r2SCAN+rVV10 shifted to the HSE06 gap gives Cd2I3Br [Pmm2, orthorhombic] a direct absorption onset at α = 1 μm⁻¹ of 3.16 eV, a calculated absorption onset energy minus bandgap of 0.15 eV, a direct absorption onset at α = 10 μm⁻¹ of 4.18 eV, an absorption coefficient at 589 nm from direct transitions of 0.00 per μm and a photovoltaic efficiency limit of a 0.5 μm film from direct optical transitions of 3.2 %. r2SCAN predicts that Sc5ZrAl6 [Immm, orthorhombic] has a 11 component of the elastic stiffness tensor in Voigt notation of 177 GPa, a 12 component of the elastic stiffness tensor in Voigt notation of 83.4 GPa, a 13 component of the elastic stiffness tensor in Voigt notation of -2.9 GPa, a 22 component of the elastic stiffness tensor in Voigt notation of 96.5 GPa, a 23 component of the elastic stiffness tensor in Voigt notation of 77.9 GPa and a 33 component of the elastic stiffness tensor in Voigt notation of 184 GPa. r2SCAN predicts that EuFe4P12 [Im-3, cubic] has a 11 component of the elastic stiffness tensor in Voigt notation of 344 GPa, a 12 component of the elastic stiffness tensor in Voigt notation of 63.5 GPa and a 44 component of the elastic stiffness tensor in Voigt notation of 126 GPa. r2SCAN shifted to the HSE06 gap gives Ca7GeN6 [Pbcn, orthorhombic] a direct absorption onset at α = 1 μm⁻¹ of 3.04 eV, a calculated absorption onset energy minus bandgap of 0.26 eV, a direct absorption onset at α = 10 μm⁻¹ of 3.76 eV, an absorption coefficient at 589 nm from direct transitions of 0.00 per μm and a photovoltaic efficiency limit of a 0.5 μm film from direct optical transitions of 4.9 %. r2SCAN gives La4Rh2Ag5 [P2/m, monoclinic] a shear modulus μ of 18.8 GPa, an elastic modulus of 51.3 GPa, a Poisson ratio (ν) of 0.37, a calculated density of 8.01 g cm⁻³, a bulk modulus (K) of 64.1 GPa and a universal anisotropy index A^U of 0.72. r2SCAN predicts that RhPt2Sn4 [C2/m, monoclinic] has a 11 component of the elastic stiffness tensor in Voigt notation of 232 GPa, a 12 component of the elastic stiffness tensor in Voigt notation of 68.5 GPa, a 13 component of the elastic stiffness tensor in Voigt notation of 71.8 GPa, a 22 component of the elastic stiffness tensor in Voigt notation of 101 GPa, a 23 component of the elastic stiffness tensor in Voigt notation of 91.9 GPa and a 33 component of the elastic stiffness tensor in Voigt notation of 156 GPa. r2SCAN+rVV10 shifted to the HSE06 gap gives C20H16Cl4 [P-1, triclinic] a direct absorption onset at α = 1 μm⁻¹ of 4.75 eV, a calculated absorption onset energy minus bandgap of 0.03 eV, a direct absorption onset at α = 10 μm⁻¹ of 4.81 eV, an absorption coefficient at 589 nm from direct transitions of 0.00 per μm and a photovoltaic efficiency limit of a 0.5 μm film from direct optical transitions of 0.0 %. r2SCAN predicts that Ti2Sn [P63/mmc] has an incompressibility of 122 GPa. r2SCAN predicts that NbNiRuPt [Pmmm] has a shear modulus μ of 135 GPa, an elastic modulus of 346 GPa, a Poisson ratio (ν) of 0.28, a calculated density of 13.2 g cm⁻³, a bulk modulus (K) of 261 GPa and a universal anisotropy index A^U of 0.40. r2SCAN gives FeRuRhSn [F-43m, cubic] an ε2 at 3 eV excluding the intraband (Drude) term of 17 and an ε2 at 5 eV excluding the intraband (Drude) term of 7.1. r2SCAN predicts that LaPt2Au3 [Imm2, orthorhombic] has a color coordinate L* of 78, a CIE 1976 a* coordinate of 2, a CIELAB b* (+ yellow, − blue) of -1 and a C* of 2. r2SCAN predicts that Am5CmN6 [C2/m, monoclinic] has a per-atom curium 5f orbital population (occupied states) of 7.0, a mean energy of the occupied curium 5f states measured from EF of -2.70 eV, a number of 2p electrons per nitrogen atom in filled states of 3.8 and an occupied N 2p band centre relative to EF of -2.71 eV.